DFT results

## YNi2SiP (I4mm, #107), Si(Ni) (q = 0), supercell size: 25 atoms
r2SCAN results
DOS near EF (about ±0.4 eV): 0.336 states/eV per atom

## ZrNi4Cu (F-43m, #216), V(Cu) (q = 0), supercell size: 24 atoms
BLYP results
DOS near EF (about ±0.4 eV): 0.732 states/eV per atom

## Y2IrNi3As4 (P-4m2, #115), Ir(i) (q = 0), supercell size: 30 atoms
mBEEF results
remark: doubtful: a label or description may not fit the structure that was computed
DOS near EF (about ±0.4 eV): 0.431 states/eV per atom

## HfRhNi4 (F-43m, #216), Mn(Rh), sublattice concentration 1/4
r2SCAN results
DOS near EF (about ±0.4 eV): 0.908 states/eV per atom
spin polarization ratio near the Fermi energy: -39.08 %
total magnetization of the cell: 10.91 μB
maximum local spin moment: 4.065 μB

## Ta6OsRu (C2/m, #12)
PBEsol results
DOS near EF (about ±0.4 eV): 0.545 states/eV per atom

## LaNi2Al3 (P6/mmm, #191), V(Ni) (q = 0), supercell size: 54 atoms
HSE06 results
DOS near EF (about ±0.4 eV): 0.479 states/eV per atom

## UCuP2 (I4/mmm, #139), As(P) (4-fold site), with 5% arsenic
PBEsol results
DOS near EF (about ±0.4 eV): 1.319 states/eV per atom
spin polarization ratio near the Fermi energy: 55.98 %
total magnetization of the cell: 16.55 μB
maximum local spin moment: 1.412 μB

## Ru3RhAl8 (C2/m)
MS-PBEl results
DOS near EF (about ±0.4 eV): 0.318 states/eV per atom

## Ta4WC2N3 (P3m1, #156), V(Ta) (q = 0) (site 2 of 4), supercell size: 40 atoms
r2SCAN+SOC results
DOS near EF (about ±0.4 eV): 0.225 states/eV per atom

## Ba3Sc2ZrO9 (P-3m1, #164), Ti(Sc), sublattice concentration 1/4
BEEF-vdW results
remark: doubtful: a missing or small moment may come from starting with too little spin, or none
DOS near EF (about ±0.4 eV): 0.706 states/eV per atom
total magnetization of the cell: 0.060 μB
maximum local spin moment: 0.006 μB

## CaSc4Ga5 (P4/mmm)
v2-sregTM results
DOS near EF (about ±0.4 eV): 0.555 states/eV per atom

## Y2MnIr4Si3 (P-4m2), Zr substituting for Y, 1 in 8
HSE06 results
remark: not the ground state; doubtful: the cells may differ in a second way, such as a distortion that only some of them made, so their differences needn't come from the stated change
DOS near EF (about ±0.4 eV): 0.314 states/eV per atom
spin polarization ratio near the Fermi energy: 4.21 %
total magnetization of the cell: 17.14 μB
maximum local spin moment: 4.138 μB

## Pu2Ir3Rh3B4 (P6/mmm, #191)
r2SCAN results
DOS near EF (about ±0.4 eV): 0.582 states/eV per atom
spin polarization ratio near the Fermi energy: 59.25 %
maximum local spin moment: 5.363 μB

## ScHfRhZn (F-43m), neutral Zn vacancy, 32-atom cell
HSE03 results
DOS near EF (about ±0.4 eV): 0.501 states/eV per atom

## Rh2Ni2AsP (P4mm, #99), V(As) (q = 0), supercell size: 24 atoms
PBEsol results
remark: doubtful: the average over energy may be far from the value at the Fermi level itself, and can even change the other way
DOS near EF (about ±0.4 eV): 0.784 states/eV per atom

## CuGe2P3 (Imm2)
r2SCAN results
DOS near EF (about ±0.4 eV): 0.078 states/eV per atom